triclinic CuClI (space group #1), P1-ordered, unlike-pair fraction 62% / LDA (remark: doubtful: it includes the strain energy of another functional's geometry) / energy relative to the P-1 ordering with 54% unlike pairs 24.54 meV per atom